Q: What does r2SCAN-D4//ωB97X-D3(BJ) give for gaseous VCl3(NHMe)⁻ (triplet, anion of: trichloro(methylamido)vanadium) (remark: the singlet is spin-contaminated, so the true gap is probably about twice this)?
A: The electronic energy of the singlet relative to the triplet is 0.61 eV.

Task: estimate the PBE0-D3(BJ)//ωB97X-D3(BJ) result for gaseous VOBr (name: bromooxovanadium) (remark: the singlet is spin-contaminated, so the true gap is probably about twice this).
Answer: electronic energy of the singlet relative to the triplet 0.34 eV